First-principles data

| compound | space group | system | functional | result |
|---|---|---|---|---|
| BaS3 | Aea2 | (100) surface, 10.3 Å film | LDA | valence band maximum below the vacuum level 4.44 eV |
| B3Ru2 | No. 194 | fluorine incorporated on the boron sublattice (F_B) (6-fold site), site fraction 1/24 | HISS | density of electronic states g(E) within roughly 0.4 eV on either side of the Fermi level 0.222 states/eV per atom |
| B3GaN3P | No. 156 | - | GGA-PBEsol | ΔHf -0.42 eV/atom |
| BaScAsO5 | C2/c | neutral Ba vacancy, 32-atom cell | N12 | cell spin magnetic moment 2 μ_B; maximum local spin moment 0.659 μ_B |